Formula	Space group	System	Functional	Remark	Result
4H-SiC	P63mc	Cl on C's site next to Sc on Si's site, 4H polytype, charge -1, spin 1/2, on the hexagonal site of C and the quasi-cubic site of Si, about C1 symmetry, nucleus: C with 4 Si at 1.84 to 1.90 Å, 1.84 Å from the atom with the most spin	r2SCAN on HSE06 geometries	in a test radical the isotropic part was over 25% off the all-electron value	isotropic HFCC for ¹³C 34.6 MHz; b(¹³C) (where A∥ = a + 2b) 1.99 MHz
carbon	No. 227	oxygen–vacancy pair (O(C)–V(C)), charge +1, spin 1/2, about Cs symmetry, nucleus: C with 4 C at 1.54 to 1.56 Å, 4.4 Å from the atom with the most spin	DD-PBE0 on HSE06 geometries	may be spin-contaminated	isotropic HFCC for ¹³C -17.2 MHz; b(¹³C) (where A∥ = a + 2b) -3.10 MHz; Voronoi spin population of the atom -0.025 electrons